DFT results

Within r2SCAN+rVV10, Sc25Te36 (space group #12) is found to have a ΔHf of -1.41 eV per atom. Within r2SCAN+rVV10, Ni11Ge3Se2 (space group #139) is found to have a ΔHf of -0.30 eV per atom.